Ba₂ZnN₂ in #139, n-type conduction; HSE06+SOC; Seebeck coefficient at 600 K (doping 1e+18 per cm³): -605 μV/K; Seebeck coefficient at 600 K (doping 1e+19 per cm³): -408 μV/K; Seebeck coefficient at 600 K (doping 1e+20 per cm³): -216 μV/K; Seebeck coefficient at 600 K (doping 1e+21 per cm³): -68 μV/K
Hf₂ZrGeO₈ in #121, hole transport; r2SCAN+SOC; Seebeck coefficient at 600 K (doping 1e+18 per cm³): 817 μV/K; Seebeck coefficient at 600 K (doping 1e+19 per cm³): 618 μV/K; Seebeck coefficient at 600 K (doping 1e+20 per cm³): 421 μV/K; Seebeck coefficient at 600 K (doping 1e+21 per cm³): 233 μV/K